Computed values

[ωB97M-V/SMD//B3LYP-D4] third transition state for cleavage of the In–N bond in the InN cluster model In(OH)₂(H₂O)-NHIn(OH)₂(H₂O) by HF₂⁻ in aqueous solution, 3 further explicit waters, etchant at 1 mol/L, a path on which the metal first binds the new group; at this point: In-N breaks: Wiberg index of the scissile In–N bond to the leaving group = 0.11, IAO atomic charge at the In centre = 1.60 e, leaving N atom charge (IAO) = -1.03 e